First-principles data

| Formula | Symmetry | Case | Theory | Remark | Result | experiment |
|---|---|---|---|---|---|---|
| NbSe2Cl2 | P-1 | sheet, 1 layer | HSE12 | - | calculated smallest direct gap 2.479 eV | - |
| matlockite-type BaFI | P4/nmm | (100) surface, 13.8 Å film | HSE06@PBE | - | calculated smallest direct gap 4.579 eV | - |
| (11-20) Ga3AlP2Sb2 surface | P3m1 | d_slab = 6.1 Å | HSE06 hybrid DFT | - | calculated smallest direct gap 1.028 eV | - |
| (010) Sc2Ga3AlN6 surface | Cmmm | d_slab = 6.4 Å | HSE06 hybrid DFT | - | calculated smallest direct gap 1.143 eV | - |
| (11-20) CdS surface | R3m | d_slab = 4.1 Å | HSE06 hybrid DFT | - | calculated smallest direct gap 3.186 eV | bulk CdS (wurtzite, P63mc): band gap = 2.5 eV |
| (010) Sr2ZnPBi surface | P21/m | d_slab = 6.7 Å | HSE06 hybrid DFT | - | calculated smallest direct gap 1.157 eV | - |
| CuHgSI | Pna21 | - | HISS | - | calculated smallest direct gap 2.236 eV | - |
| (100) SrBe2PAs surface | I4mm | d_slab = 3.7 Å | HSE06 hybrid DFT | doubtful: the cells may differ in a second way, such as a distortion that only some of them made, so their differences needn't come from the stated change | calculated smallest direct gap 2.094 eV | - |
| ZnInPS | R3m | - | HISS | - | calculated smallest direct gap 2.075 eV; hole mass (harmonic mean over directions) 0.271 m_e | - |
| ScI3 | R-3 | ultrathin sheet, number of layers: 4 | HISS | - | calculated smallest direct gap 3.855 eV | - |
| Nb2Sn3S10 | C2/m | ultrathin sheet, 1 ML | HISS | - | calculated smallest direct gap 0.695 eV | - |
| Cd3Zn2S5 | C2 | (100) surface, 8.9 Å film | r2SCAN+D4 | - | calculated smallest direct gap 1.672 eV | - |